Calculated properties

HSE predicts that Ga_In in monoclinic Cu3In (C2/m) (on 1 of 8 sublattice sites) has a substitution energy E_sub of -0.26 eV.
r²SCAN gives Sc2PdCu (Fm-3m) a density of electronic states g(E) within roughly 0.4 eV on either side of the Fermi level of 0.665 states/eV per atom.
r2SCAN+rVV10 predicts that SrScAgTe2Se (Cmc21) has an electron band mass of 0.76 mₑ.
GGA-PBEsol predicts that S_Se (site 1 of 4) in trigonal MgCd3Se2Te2 (P3m1) (on 1 of 12 sublattice sites) has a calculated maximum bandgap in the neighbourhood of the Fermi energy of 0.309 eV and a calculated HOMO-LUMO energy gap ΔE_HL of 0.309 eV.
optB88-vdW gives a neutral Sb vacancy in Nb3Sb (Pm-3n) (32-atom cell, Sb-rich) (remark: doubtful: it includes the strain energy of another functional's geometry) an energy of formation of 4.46 eV.
HSE gives P_Cu in spinel GeCu2O4 (I41/amd) (on 1 of 8 sublattice sites) (remark: doubtful: the moment doesn't fit the electron count, so bands are partly filled on this k-mesh) a calculated HOMO-LUMO energy gap ΔE_HL of 0.000 eV, a total spin magnetic moment of the cell of 0.501 Bohr magnetons and a maximum atom-resolved spin moment of 0.778 Bohr magnetons.
r2SCAN+SOC gives Co substituting for Rh (site 4 of 4) in W2Rh9Zn (P4/mmm) (11.1% Co) a density of electronic states g(E) within roughly 0.4 eV on either side of the Fermi level of 0.783 states/eV per atom.
r2SCAN+D3(BJ) gives a (1 1 0)-oriented tetragonal ScHfAu4 surface (P4/mmm) (9.9 Å slab) a work function φ of 4.50 eV.
GGA-PBEsol gives Rh_Mo in monoclinic ZnMoO4 (P2/c) (on 1 of 4 sublattice sites) a total spin magnetic moment of the cell of 3 Bohr magnetons and a maximum atom-resolved spin moment of 1.206 Bohr magnetons.
r²SCAN predicts that Sn_Nb in tetragonal KNaEuNbO5 (P4/nmm) (on 1 of 4 sublattice sites) has a substitution energy E_sub of 6.75 eV.
MS1 predicts that neutral Sn_Cd in monoclinic Pb2CdSnSe4 (P2/m) (supercell size: 32 atoms, reference: pure elements) (remark: doubtful: it includes the strain energy of another functional's geometry) has an energy of formation of 0.14 eV.
r²SCAN gives rhombohedral Ca4In3 (R-3) a volume per atom of 29.5 Å³ per atom.
HSE gives a (010) slab of PdZn5 (≈12 Å thick, Zn → In substitution at the outermost Zn sites) a work function φ of 3.66 eV.
r²SCAN gives a (0 0 1)-oriented orthorhombic TiNi2Cu surface (Pmmn) (8.7 Å slab) a work function φ of 4.25 eV.
DFT-LDA predicts that Hf substituting for Y in YPtP (P-6m2) (1 in 12) has a density of electronic states g(E) within roughly 0.4 eV on either side of the Fermi level of 0.392 states/eV per atom.
r²SCAN gives a (10-10)-oriented hexagonal LaAg3Zn2 surface (P63/mmc) (7.9 Å slab) an average nearest-neighbour interatomic distance of 2.720 Å, a height difference between the highest and lowest nuclei in the film of 6.772 Å and a shortest nearest-neighbor distance of 2.601 Å.
MS-PBEl gives a (0 0 1)-oriented orthorhombic YbAuIn2 surface (Cmcm) (7.5 Å slab) a work function φ of 3.88 eV.
r2SCAN+SOC gives neutral Na_Tl in monoclinic NaTlS3 (Cm) (supercell size: 30 atoms, reference: pure elements) (remark: doubtful: it includes the strain energy of another functional's geometry) an energy of formation of -1.47 eV.
GGA-PBEsol predicts that Ga_Fe in L10 NiFe (on 1 of 16 sublattice sites) has a substitution energy E_sub of -0.72 eV.
GGA-PBEsol predicts that Cr_Cu in tetragonal Cu2NiZnTe4 (I-42m) (on 1 of 8 sublattice sites) has a substitution energy E_sub of 0.75 eV.
r2SCAN+SOC gives Sb_Bi in cubic Zr4Bi3 (I-43d) (on 1 of 12 sublattice sites) a substitution energy E_sub of -0.96 eV.
HSE predicts that N_O (site 1 of 2) in monoclinic AuBiOSe (P21) (on 1 of 8 sublattice sites) (remark: doubtful: it includes the strain energy of another functional's geometry) has a substitution energy E_sub of 3.78 eV.
GGA-PBEsol predicts that Cl_S in tetragonal CdZn3S2Te2 (P-4m2) (on 1 of 8 sublattice sites) has a substitution energy E_sub of 1.12 eV.
PET-OMat-S (machine-learned potential) predicts that neutral V_Ni (4-fold site) in tetragonal La2Ni3AgSi4 (P-4m2) (supercell size: 30 atoms, reference: pure elements) has an energy of formation of 1.28 eV.
HSE gives neutral Al_In (site 1 of 3) in rhombohedral In3Al5PAs7 (R3m) (supercell size: 48 atoms, reference: pure elements) (remark: doubtful: it includes the strain energy of another functional's geometry) an energy of formation of -0.74 eV.
DFT-LDA gives Tl_Ge in cubic TiRuFeGe (F-43m) (on 1 of 8 sublattice sites) a calculated HOMO-LUMO energy gap ΔE_HL of 0.000 eV.
DFT-LDA gives In substituting for Al in BaCaCuAl (R3m) (1 in 7) a density of electronic states g(E) within roughly 0.4 eV on either side of the Fermi level of 0.858 states/eV per atom.
r²SCAN gives TlGaO2 (C2/m) (remark: doubtful) a length of lattice vector c of 8.254 Å.
GGA-PBEsol predicts that a (0 0 1)-oriented orthorhombic CaMgGe surface (Pnma) (12.4 Å slab) has an E_surf of 0.91 J/m^2.
r²SCAN gives Zn_Fe in perovskite SrFeO3 (on 1 of 8 sublattice sites) a density of electronic states g(E) within roughly 0.4 eV on either side of the Fermi level of 0.123 states/eV per atom, a total spin magnetic moment of the cell of 26.02 Bohr magnetons and a maximum atom-resolved spin moment of 3.258 Bohr magnetons.
r²SCAN predicts that Zr4Ru (I4/m) has a calculated energy band gap of 0.00 eV.
HSE predicts that the (110) surface of W4Mo3 (C2/m) (4.3 Å film) has a density of electronic states g(E) within roughly 0.2 eV on either side of the Fermi level of 0.723 states/eV per atom.